We ran HISS on oxygen-vacancy–selenium complex near the interface of an amorphous SiO2 film on amorphous InGaZnO4 (1.3 Å into the amorphous InGaZnO4 from interface 1) (remark: one site in one model; the passivant doesn't stay bonded at the defect; includes a wider rearrangement of the stack; an unsure charge correction; the same calculation in HSE06 missed its lab check) and found that its transition level above valence band of amorphous InGaZnO4 (+6/+4) is 1.81 eV.

When an O atom (bonded to 3 In; 3.31 Å from the defect) (the lower in coupling of 2 such) at interstitial H (charge +1; as a hydroxyl; nearest metals In at 2.7 Å, In at 2.7 Å, In at 2.7 Å, In at 3.2 Å and In at 3.8 Å) in amorphous In2O3 is calculated with r²SCAN (remark: such values missed their lab check; a learned potential made the glass; the structure isn't a minimum in HSE06; the sign means little, as η is near 1), the quadrupole coupling C_Q of ¹⁷O is 3.91 MHz and the field-gradient asymmetry η is 0.93.

When Mn incorporated on the Si sublattice where Si-terminated CoSi2(111) meets N-terminated WC-type TaN(0001) in a coincidence lattice (one solute atom per 0.86 nm², matched at 7:12 surface cells, rotated by 10.9°, TaN strained by -2.2% and -2.2%) is calculated with r²SCAN (remark: not checked against measurements; an idealized interface, with no sites tried inside the TaN; a lower structure may exist; the clean interface may be only metastable), the segregation energy from a substitutional site in bulk CoSi2 (negative if bound) (most stable site) is -0.85 eV.

We ran ωB97M-V/C-PCM//B3LYP-D4 on H2SO4-induced splitting of In(OH)2(H2O)-OIn(OH)2(H2O) (In2O3 model cluster) at its In–O bond under aqueous conditions (3 further explicit waters, etchant at 1 mol/L, its parts already together, an alternative to the lowest path found, a path on which the metal first binds the new group) (remark: this method missed its lab check; the metal has fewer neighbors than in many solids, so may react far more easily than its film; the metal may hold too few waters; ωB97M-V's barriers on metals are below measured ones; forms with a further bridge, which can be much lower, were left out) and found that its Gibbs energy barrier at 25 °C (largest rise from the reactants or any minimum reached first) is 75.0 kJ/mol.

We ran rev-vdW-DF2 on RuOF4 on the (0001) surface of ruthenium precovered with 11.8 fluorine atoms per nm² (1.02 nm² cell) and found that its net Bader charge on the adsorbate is 0.03 e, its work function change on adsorption is 0.14 eV and its highest harmonic wavenumber of the adsorbate is 1061 cm-1.

When the reaction 2 Ni(iPr-dad)2(g) + 5 Al(CH3)2Cl(g) → Ni2Al3(s) + 3/2 AlCl3(g) + 1/2 AlCl(g) + 17 C2H2(g) + 8 HCN(g) + 26 H2(g) (iPr-dad: 1,4-diisopropyl-1,4-diazabutadiene) is calculated with optB88-vdW//rev-vdW-DF2 (remark: this method missed its lab check, putting depositions too far uphill), the electronic reaction energy is 61.57 eV, the reaction free energy with each gas at 1 bar (200 °C) is 23.82 eV, the reaction free energy with each gas at 1 bar (300 °C) is 17.45 eV and the reaction free energy with each gas at 1 bar (400 °C) is 11.02 eV.

When the band of the O-H stretch of hydrogen-bonded OH bonded to Si (one mode per cell) at the reacting site after the step O-SiMe3* + HfCl4 → O-HfCl3* + SiMe3Cl (earlier: SiMe3(NMe2) binds at O-H and loses NMe2 as HNMe2) on low-cristobalite SiO2(101) (single-silanol coverage: 4.9 nm⁻²) (1.6 nm² cell) is calculated with r2SCAN+rVV10 (remark: not checked against measurements; the product may have lower forms), the infrared intensity (per cell, field normal to the surface) is 110 km/mol.

We ran PBE0-D3(BJ)//ωB97X-D3(BJ) on the gas-phase ion-pair formation e⁻ + Co(C2Me2)(CO)2(NO) → Co(CO)2(NO)⁻ + MeC≡CMe⁺ + e⁻ (C2Me2: 2-butyne) (remark: not checked against measurements) and found that its thermochemical threshold energy at 0 K is 8.29 eV.